Within r2SCAN with independent particles and HSE06's gap, where absorption reaches 1 per μm, HfBaN2 (space group P4/nmm) (remark: by direct transitions alone, 0.04 eV above the indirect gap) is found to have a photon energy at α = 1 × 10⁴ cm⁻¹ of 2.33 eV.